Si vacancy near the interface of pseudomorphic Si₀.₅Ge₀.₅ on Si(001), at a depth of 7.7 Å in the Si₀.₅Ge₀.₅ from interface 1, with 2 Ge + 2 Si as nearest neighbors
functional: HSE06 hybrid DFT
remark: one site in one model; shallow levels aren't counted
stable charge with the Fermi level at the VBM of Si0.5Ge0.5: 0.00 e
stable charge with the Fermi level at the CBM of Si0.5Ge0.5: -2 e